Computed values

bare Ge(111), with adatoms and rest atoms (2×2), etch step CH2F2(g) → CH2F (on 1 Ge) + F (on 1 Ge) (CH2F2 breaking its C-F bond), supercell cross-section 1.66 nm² | transition-state theory on rev-vdW-DF2//r2SCAN+rVV10 (remark: not checked against measurements) | log10 of the rate of crossing the barrier in s⁻¹ (from the gas at 1 Torr, per free site, 25 °C) -15.3 | log10 of the rate of crossing the barrier in s⁻¹ (from the gas at 1 Torr, per free site, 250 °C) -8.0 | log10 of the rate of crossing the barrier in s⁻¹ (from the gas at 1 Torr, per free site, 600 °C) -3.8 | log10 of the rate constant of crossing the barrier in s⁻¹ (from the adsorbed state, 25 °C) -8.3 | log10 of the rate constant of crossing the barrier in s⁻¹ (from the adsorbed state, 250 °C) 0.1
(101)-oriented alpha-cristobalite SiO2 with a silanol number of 4.9 OH/nm2 (all single silanols), reaction O-SiH3* + iPrOH → O-SiH2(OiPr)* + H2 (co-reactant's ligand exchange; following O-H* + SiH3(NiPr2) → O-SiH3* + HNiPr2; the grafted Si is bonded to one O of the surface), slab area 1.63 nm² per cell | transition-state theory on HSE06-D3(BJ)//r2SCAN+rVV10 with a ωB97M-V cluster correction (remark: r2SCAN+rVV10 missed its lab check on barriers; a higher saddle may lie on the way) | log10 of the rate of crossing the barrier in s⁻¹ (from the gas at 1 Torr, per free site, 100 °C) -9.3 | log10 of the rate of crossing the barrier in s⁻¹ (from the gas at 1 Torr, per free site, 200 °C) -7.5 | log10 of the rate of crossing the barrier in s⁻¹ (from the gas at 1 Torr, per free site, 300 °C) -6.3 | log10 of the rate of crossing the barrier in s⁻¹ (from the gas at 1 Torr, per free site, 400 °C) -5.5 | log10 of the rate constant of crossing the barrier in s⁻¹ (from the adsorbed state, 100 °C) -8.1 | log10 of the rate constant of crossing the barrier in s⁻¹ (from the adsorbed state, 200 °C) -4.0
(2×1)-reconstructed Si0.5Ge0.5(100) surface with each dimer atom terminated by one hydrogen atom, etch step H2O2(g) → H2O (near the surface, with no covalent bond to it) + O (on a further Ge and its neighbour Si), with the surface's Ge-Si parted (the first reaction of H2O2 near the Si-Si back bond of (*GeH)(*Si)2SiH), near the site: one Si that starts bonded to Si at 2.35, Ge at 2.38, Ge at 2.40 and Ge at 2.41 Å, 1.22 nm² cell | transition-state theory on r2SCAN+rVV10 (remark: this method missed its lab check on barriers; a structure isn't fully relaxed; another bond may react more easily; one random arrangement of the alloy) | log10 of the rate of crossing the barrier in s⁻¹ (from the gas at 1 Torr, per free site, 25 °C) -2.6 | log10 of the rate of crossing the barrier in s⁻¹ (from the gas at 1 Torr, per free site, 250 °C) -0.3 | log10 of the rate of crossing the barrier in s⁻¹ (from the gas at 1 Torr, per free site, 600 °C) 1.2 | log10 of the rate constant of crossing the barrier in s⁻¹ (from the adsorbed state, 25 °C) 2.7 | log10 of the rate constant of crossing the barrier in s⁻¹ (from the adsorbed state, 250 °C) 6.7 | log10 of the rate constant of crossing the barrier in s⁻¹ (from the adsorbed state, 600 °C) 9.0
bare α-Al2O3(0001) slab, etch step Br2(g) → Br (on 1 Al) + Br (on 1 O), with the surface's O-Al formed (Br2 breaking its Br-Br bond), supercell cross-section 1.37 nm² | transition-state theory on r2SCAN+rVV10 (remark: not checked against measurements) | log10 of the rate of crossing the barrier in s⁻¹ (from the gas at 1 Torr, per free site, 600 °C) 3.7 | log10 of the rate constant of crossing the barrier in s⁻¹ (from the adsorbed state, 25 °C) 5.3 | log10 of the rate constant of crossing the barrier in s⁻¹ (from the adsorbed state, 250 °C) 8.4 | log10 of the rate constant of crossing the barrier in s⁻¹ (from the adsorbed state, 600 °C) 10.0
slab of Si(110) whose top-layer atoms are each capped with one H, etch step (*Si)(*SiH)2Si• + SF4(g) → (*Si)(*SiH)2SiF + SF3(g) (the dangling bond taking F from SF4), supercell cross-section 1.25 nm² | transition-state theory on HSE06-D3(BJ)//r2SCAN+rVV10 with a ωB97M-V cluster correction (remark: r2SCAN+rVV10 missed its lab check on barriers; semilocal DFT tends to lower or remove radicals' barriers) | log10 of the rate of crossing the barrier in s⁻¹ (from the gas at 1 Torr, per free site, 25 °C) -2.8 | log10 of the rate of crossing the barrier in s⁻¹ (from the gas at 1 Torr, per free site, 250 °C) -0.8 | log10 of the rate of crossing the barrier in s⁻¹ (from the gas at 1 Torr, per free site, 600 °C) 0.5 | log10 of the rate constant of crossing the barrier in s⁻¹ (from the adsorbed state, 25 °C) 6.1 | log10 of the rate constant of crossing the barrier in s⁻¹ (from the adsorbed state, 250 °C) 9.1
otherwise clean GaN(11-20) surface, reaction NH3(g) + C2H5* → NH2* + C2H6(g) (exchange with a surface group; the molecule's H atom bonds to the surface group's C atom, and the rest of the molecule stays on the surface) at a surface Ga atom, neighbouring N atom carrying H, lateral cell area 1.14 nm² | transition-state theory on rev-vdW-DF2//r2SCAN+rVV10 (remark: not checked against measurements; the barrier may be largely the molecule's release from another site; the products lie above the transition state) | log10 of the rate of crossing the barrier in s⁻¹ (from the gas at 1 Torr, per free site, 700 °C) 1.6 | log10 of the rate of crossing the barrier in s⁻¹ (from the gas at 1 Torr, per free site, 900 °C) 1.8 | log10 of the rate of crossing the barrier in s⁻¹ (from the gas at 1 Torr, per free site, 1100 °C) 2.0
hydroxylated monoclinic HfO2(-111), with 2.3 terminal OH and 2.3 bridging OH per nm², reaction O-Ti(OiPr)3* + H2O → O-Ti(OH)(OiPr)2* + iPrOH (co-reactant's ligand exchange; following O-H* + Ti(OiPr)4 → O-Ti(OiPr)3* + iPrOH; the grafted Ti is bonded to two O of the surface), 1.31 nm² cell | transition-state theory on r2SCAN+rVV10 (remark: this method missed its lab check on barriers; the barrier may be largely the molecule's release from another site) | log10 of the rate of crossing the barrier in s⁻¹ (from the gas at 1 Torr, per free site, 300 °C) -0.3 | log10 of the rate of crossing the barrier in s⁻¹ (from the gas at 1 Torr, per free site, 400 °C) 0.0 | log10 of the rate constant of crossing the barrier in s⁻¹ (from the adsorbed state, 100 °C) -6.8 | log10 of the rate constant of crossing the barrier in s⁻¹ (from the adsorbed state, 200 °C) -2.7 | log10 of the rate constant of crossing the barrier in s⁻¹ (from the adsorbed state, 300 °C) 0.0 | log10 of the rate constant of crossing the barrier in s⁻¹ (from the adsorbed state, 400 °C) 1.9
a-Si3N4 (4.3 F nm⁻², 4.3 NH nm⁻²), etch step (*N)2(*NH)SiF + COF2(g) → (*N)2SiF2 + *NH(COF) (COF2 breaking the Si-N back bond (to *NH)), Si site with initial bond lengths Si-F 1.59 Å and Si-N 1.69, 1.80, 1.84 Å, breaking the 1.69 Å bond, 1.16 nm² cell | transition-state theory on rev-vdW-DF2//r2SCAN+rVV10 (remark: r2SCAN+rVV10 missed its lab check on barriers; its edge-sharing tetrahedra may be unusually reactive; one patch of a glass that a learned potential made; one site of one small amorphous model; the path runs on past a lower adduct; the surface is metastable, as it has a lower form) | log10 of the rate of crossing the barrier in s⁻¹ (from the gas at 1 Torr, per free site, 25 °C) -23.5 | log10 of the rate of crossing the barrier in s⁻¹ (from the gas at 1 Torr, per free site, 250 °C) -13.3 | log10 of the rate of crossing the barrier in s⁻¹ (from the gas at 1 Torr, per free site, 600 °C) -7.7 | log10 of the rate constant of crossing the barrier in s⁻¹ (from the adsorbed state, 25 °C) -17.9 | log10 of the rate constant of crossing the barrier in s⁻¹ (from the adsorbed state, 250 °C) -5.7 | log10 of the rate constant of crossing the barrier in s⁻¹ (from the adsorbed state, 600 °C) 0.8